First-principles data

According to ωB97M-V/SMD//B3LYP-D4, the first intermediate in the aqueous cleavage of the Si-O bond of Si(OH)₂F-OSi(OH)₃ (a cluster model of SiO₂) by water (1 further explicit water, in pure water, associative path; at this point: adduct) has a Si-O Wiberg bond order (bond to the leaving group) of 0.68, an intrinsic atomic orbital charge on the central Si of 1.95 e and an intrinsic atomic orbital charge on the leaving O of -1.03 e.
At the ωB97M-V/SMD//B3LYP-D4 level, TS4 of Si-O bond breaking in Si(OH)₂F-OSi(OH)₃ (SiO₂ cluster model) by H2O in water (4 further explicit waters, in pure water, associative path; at this point: Si-O breaks) shows a Si-O Wiberg bond order (bond to the leaving group) of 0.21, an intrinsic atomic orbital charge on the central Si of 1.96 e and an intrinsic atomic orbital charge on the leaving O of -0.87 e.
According to ωB97M-V/SMD//B3LYP-D4, the third transition state in the aqueous cleavage of the Si-O bond of Si(OH)3-OH by water (helped by HF) (3 further explicit waters, etchant at 1 mol/L, associative path; at this point: H transfer) has a Si-O Wiberg bond order (bond to the leaving group) of 0.49, an intrinsic atomic orbital charge on the central Si of 1.88 e and an intrinsic atomic orbital charge on the leaving O of -0.80 e.
At the ωB97M-V/SMD//B3LYP-D4 level, the intermediate in the aqueous cleavage of the Si-O bond of SiH(SiH3)2-OH (a cluster model of silicon) by OH⁻ (3 further explicit waters, etchant at 1 mol/L, associative path; at this point: adduct) shows a Si-O Wiberg bond order (bond to the leaving group) of 0.47, an intrinsic atomic orbital charge on the central Si of 0.75 e and an intrinsic atomic orbital charge on the leaving O of -0.92 e.
According to ωB97M-V/SMD//B3LYP-D4, the intermediate in the aqueous cleavage of the Si-O bond of Si(OH)3-OH by H3PO4 with H3O⁺ (3 further explicit waters, etchant at 1 mol/L, its parts already together, associative path; at this point: adduct) has a Si-O Wiberg bond order (bond to the leaving group) of 0.44.
At the ωB97M-V/SMD//B3LYP-D4 level, the fourth transition state in the aqueous cleavage of the Si-O bond of Si(NH2)3-OSiH3 (a cluster model of silicon oxynitride) by HF2⁻ with NH4⁺ (3 further explicit waters, etchant at 1 mol/L, its parts already together, associative path; at this point: Si-O breaks and H transfer) shows a Si-O Wiberg bond order (bond to the leaving group) of 0.07, an intrinsic atomic orbital charge on the central Si of 1.84 e and an intrinsic atomic orbital charge on the leaving O of -0.92 e.
According to ωB97M-V/SMD//B3LYP-D4, the intermediate of Si-O bond cleavage by water with H₂SO₄ as assisting agent in the SiO₂ cluster model Si(OSiH₃)₃-OH, aqueous phase (3 further explicit waters, etchant at 1 mol/L, its parts already together, associative path; at this point: adduct) has a Si-O Wiberg bond order (bond to the leaving group) of 0.39, an intrinsic atomic orbital charge on the central Si of 1.89 e and an intrinsic atomic orbital charge on the leaving O of -0.69 e.
According to ωB97M-V/SMD//B3LYP-D4, the second transition state in the aqueous cleavage of the Si-O bond of Si(OH)3-OSi(OH)3 (a cluster model of SiO2) by HF (2 further explicit waters, etchant at 1 mol/L, associative path; at this point: H transfer) has a Si-O Wiberg bond order (bond to the leaving group) of 0.42, an intrinsic atomic orbital charge on the central Si of 1.92 e and an intrinsic atomic orbital charge on the leaving O of -0.93 e.
According to ωB97M-V/SMD//B3LYP-D4, the intermediate in the aqueous cleavage of the Si-O bond of Si(OSiH3)(CH3)2-OSiH3 (a cluster model of a low-k organosilicate) by HF with HCl (3 further explicit waters, etchant at 1 mol/L, its parts already together, associative path; at this point: adduct) has a Si-O Wiberg bond order (bond to the leaving group) of 0.28, an intrinsic atomic orbital charge on the central Si of 1.70 e, an intrinsic atomic orbital charge on the leaving O of -0.85 e and a Si-F Wiberg bond order (new bond) of 0.44.
According to ωB97M-V/SMD//B3LYP-D4, the Si(CH₂OH)(OH)₂–OSiH₃ molecule in water (pre-attack state, target bond denoted by the dash) has a Si-O Wiberg bond order (bond to the leaving group) of 0.73, an intrinsic atomic orbital charge on the central Si of 1.86 e, an intrinsic atomic orbital charge on the leaving O of -1.02 e, a HOMO energy of -10.591 eV and a LUMO energy (may be a diffuse state) of 0.742 eV.
At the ωB97M-V/SMD//B3LYP-D4 level, the second intermediate in the aqueous cleavage of the Si-O bond of SiF-O at a corner of the prism Si6O9, on the edge between its two triangles, whose other corners bear H (a cluster model of SiO2) by water (helped by H3PO4) (3 further explicit waters, etchant at 1 mol/L, associative path; at this point: adduct) shows a Si-O Wiberg bond order (bond to the leaving group) of 0.62, an intrinsic atomic orbital charge on the central Si of 1.91 e and an intrinsic atomic orbital charge on the leaving O of -1.00 e.
According to ωB97M-V/SMD//B3LYP-D4, the third transition state in the aqueous cleavage of the Si-O bond of Si(OH)2F-OSiH3 (a cluster model of SiO2) by H3PO4 (no further explicit waters, etchant at 1 mol/L, associative path; at this point: Si-O breaks) has a Si-O Wiberg bond order (bond to the leaving group) of 0.25, an intrinsic atomic orbital charge on the central Si of 1.97 e and an intrinsic atomic orbital charge on the leaving O of -0.85 e.